Calculated properties

monoclinic (P21/c) ZrO2 with Y on 3.12% of the cation sites and H on 1.56% of the anion sites, stress-free, one quasi-random Zr31YO63H cell; r2SCAN+rVV10; ECN of Y 6.9; average bond distance of Y to its bonded neighbors 2.244 Å; ECN of Zr 6.7; average bond distance of Zr to its bonded neighbors 2.142 Å; ECN of O 3.4; average bond distance of O to its bonded neighbors 2.145 Å